DFT results

Compound, Symmetry, Case, Method, Remark, Total magnetic moment per atom [Bohr magnetons per atom]
CoPtAg2Al4, P4mm, -, HSE03, -, 0.13
KUCuTe3, Cmcm, -, HSE, -, 0.33
MgV2S4, Fd-3m, spin arrangement: tetrahedral, DFT-LDA, -, 0.00
ErAuAg, I4mm, -, WC, -, 0.84
FeTi2Ga2, P4/mbm, -, DFT-LDA, -, 0.16
BaPbUCoO6, P4/nmm, -, TM, doubtful, 0.26
Ni8Si, I4/mmm, -, HSE, -, 0.62
HfMnCoPt, Pmmm, "biaxial ε∥ = -0.5%, (001) plane", GGA-PBEsol, -, 0.94
Sc3CoPt2, P4/mmm, -, GGA-PBEsol, -, 0.07
CrCo2PdN, P4/mmm, -, M06-SX, -, 1.36
Fe3CoPt2, P2/m, "biaxial ε∥ = -2.4%, (010) plane", r²SCAN, -, 1.92
ZrCo2In, Fm-3m, -, OFR2, -, 0.26
FeCoPt, Pnma, -, vdW-DF-cx, -, 1.56
CaMgCo4, F-43m, -, DFT-LDA, -, 0.78
CrPt2Sn, Fm-3m, -, HSE, not the ground state, 1.02
TaRuCoGa, F-43m, "biaxial ε∥ = -1%, (111) plane", HISS, -, 0.25
Ru3Co, Imm2, -, r²SCAN+rVV10, -, 0.32
VW3S3Se5, P3m1, -, HSE06+D3(BJ), -, 0.08
Co2Ni9As, P4/mmm, -, r²SCAN, -, 0.78
MnFe4Ni3, C2, -, r²SCAN, -, 2.13
manganese selenide, P-3m1, "biaxial ε∥ = -2%, (0001) plane", r²SCAN, -, 0.00
FePt2Ga, I4/mmm, -, WC, -, 0.83
VGaF3, Pm-3m, +1% biaxial strain in the (001) plane, r²SCAN, -, 0.00
V2Mn2FeAl, Cmcm, -, r²SCAN, doubtful, 0.46